NaVF6 (space group R-3) / r2SCAN meta-GGA / net moment: 0.00 μB per atom
Rb2CuSb (space group Cmcm) / r2SCAN+rVV10 / net moment: 0.00 μB per atom
MgBe5P4 (space group P2/m) / r2SCAN meta-GGA / net moment: 0.00 μB per atom
NaCrTiO4 (space group P2/m) / DFT-LDA / net moment: 0.00 μB per atom
Tl2CuMnCl6 (space group Cmmm) / r2SCAN+U+rVV10 / net moment: 0.40 μB per atom
LiSrAlF6 (space group F-43m) / r2SCAN0 / net moment: 0.00 μB per atom
Mn9O8Cl2 (space group P-4m2) / r2SCAN+U (remark: the magnetic order is undecided) / net moment: 0.26 μB per atom
Cs2InIO6 (space group R-3m) / r2SCAN+rVV10 / net moment: 0.00 μB per atom
Ni2BeSi2 (space group I4/mmm) / r2SCAN meta-GGA / net moment: 0.00 μB per atom
MgMnO3 (space group R-3) / r2SCAN+U / net moment: 0.60 μB per atom
K4PbO3 (space group P-1) / DFT (PBEsol) / net moment: 0.00 μB per atom
SiBrF3 (space group R3m) / HSE06 hybrid DFT / net moment: 0.00 μB per atom